Computed values

Task: estimate the a collision-limit estimate on ωB97M(2)//PBE0-D3(BJ) result for the gas-phase reaction SnCl3(OSiMe3) → SnCl3 + OSiMe3 (remark: not checked against measurements).
Answer: upper-bound log10 k(p→∞) at 200 °C, with k in s⁻¹ -23.7, upper-bound log10 k(p→∞) at 300 °C, with k in s⁻¹ -16.1 and upper-bound log10 k(p→∞) at 400 °C, with k in s⁻¹ -10.8

Task: estimate the a collision-limit estimate on ωB97M-V//PBE0-D3(BJ) result for the gas-phase reaction [ZnMe(OH)]2 → 2 ZnMe(OH) (remark: not checked against measurements).
Answer: upper-bound log10 k(p→∞) at 200 °C, with k in s⁻¹ 2.5, upper-bound log10 k(p→∞) at 300 °C, with k in s⁻¹ 5.2 and upper-bound log10 k(p→∞) at 400 °C, with k in s⁻¹ 7.1

Task: estimate the a collision-limit estimate on CCSD(T)//PBE0-D3(BJ) result for the gas-phase reaction [Mg(CF3)2]2 → 2 Mg(CF3)2 (remark: not checked against measurements; a species has a lower, rearranged form).
Answer: upper-bound log10 k(p→∞) at 200 °C, with k in s⁻¹ -3.7, upper-bound log10 k(p→∞) at 300 °C, with k in s⁻¹ 0.2 and upper-bound log10 k(p→∞) at 400 °C, with k in s⁻¹ 2.9

Task: estimate the a collision-limit estimate on PBE0-D3(BJ) result for the gas-phase reaction GaMe2(OMe) → GaMe2 + OMe (remark: not checked against measurements).
Answer: upper-bound log10 k(p→∞) at 200 °C, with k in s⁻¹ -22.9, upper-bound log10 k(p→∞) at 300 °C, with k in s⁻¹ -15.7 and upper-bound log10 k(p→∞) at 400 °C, with k in s⁻¹ -10.6